{"formula": "Na₂NiBeGa₄As₃", "sg": "R3m", "xc": "DFT-PBEsol", "resistivity at 300 K of a square wire 8 nm wide [μΩ cm]": 31.3}
{"formula": "CaCo₆O₁₂", "sg": "C2/c", "xc": "r2SCAN+U", "volume [Å³ per atom]": 11}
{"formula": "MgTiTeO₆", "sg": "P4₂nm", "case": "temperature: 300", "xc": "Boltzmann equation in PET-MAD, on a structure that the potential relaxed and DFT didn't", "share of the lattice thermal conductivity that is tunnelling between modes at 300 K by the Boltzmann equation in a learned potential [%]": 3.64, "share of the heat-carrying phonons' scattering that is by four-phonon collisions at 300 K by the Boltzmann equation in a learned potential [%]": 2.5, "free path beyond which half of the heat is carried at 300 K by the Boltzmann equation in a learned potential [nm]": 59.0, "lattice thermal conductivity along a at 300 K by the Boltzmann equation in a learned potential [W/(m K)]": 13.37, "lattice thermal conductivity along b at 300 K by the Boltzmann equation in a learned potential [W/(m K)]": 13.37, "lattice thermal conductivity along c at 300 K by the Boltzmann equation in a learned potential [W/(m K)]": 13.57}
{"formula": "Cu₂Al₂Te₃Se", "sg": "C2", "xc": "Boltzmann equation in r2SCAN+rVV10", "share of the lattice thermal conductivity that is tunnelling between modes at 300 K by the Boltzmann equation in r2SCAN [%]": 0.78, "ratio of the best direction's lattice thermal conductivity to the worst's at 300 K by the Boltzmann equation in r2SCAN": 1.08, "lattice thermal conductivity in its worst direction at 300 K by the Boltzmann equation in r2SCAN [W/(m K)]": 8.04, "mean width of the phonons, as a share of their frequency, at 300 K by the Boltzmann equation in r2SCAN [%]": 1.33, "mean lattice thermal conductivity in r2SCAN with dispersion forces at 300 K [W/(m K)]": 8.4}
{"formula": "Pr₃Th₄N₇(022̄1)", "sg": "R3", "xc": "DFT-r2SCAN", "surface energy [J/m²]": 1.3}
{"formula": "WSe₂(0001)", "sg": "P6̄m2", "xc": "r2SCAN+rVV10", "surface energy [J/m²]": 0.1}
{"formula": "Ir₂AlSb₃Te₂", "sg": "Pc", "xc": "DFT-r2SCAN", "shear modulus [GPa]": 63, "Young's modulus [GPa]": 156}
{"formula": "Cs₄BeBiAs(102̄)", "sg": "P2₁/m", "xc": "r2SCAN+rVV10", "surface energy [J/m²]": 0.3}